With r2SCAN, we obtain for an O atom (bonded to 1 In, 1 Ga and 1 Zn; 3.58 Å from the defect) at an O vacancy (charge 0; the missing O was bonded to 1 In, 1 Ga and 1 Zn; nearest metals In at 1.7 Å, Zn at 2.0 Å, Ga at 2.1 Å, Zn at 2.8 Å and Ga at 3.1 Å) in melt-quenched amorphous InGaZnO<sub>4</sub> (quench rate 3 K/ps) (remark: such values missed their lab check; a learned potential made the glass; it may ionize in a larger cell) a C_Q (e²qQ/h) of ¹⁷O of 4.96 MHz and an electric-field-gradient (EFG) asymmetry η of 0.13.
Calculations on an O atom (neighbours In at 2.04 Å (which has 6 O), In at 2.05 Å (5 O), In at 2.09 Å (5 O); 2.89 Å from the defect) at an O vacancy holding one H (charge +1; as H on metal; the missing O was bonded to 4 In; nearest metals In at 1.8 Å, In at 2.6 Å, In at 2.6 Å, In at 3.6 Å and In at 3.6 Å) in amorphous In2O3 with HSE06 on r2SCAN geometries (remark: such values missed their lab check; a learned potential made the glass; includes a lasting rearrangement of the glass) yield a C_Q (e²qQ/h) of ¹⁷O of 4.95 MHz and an electric-field-gradient (EFG) asymmetry η of 0.28.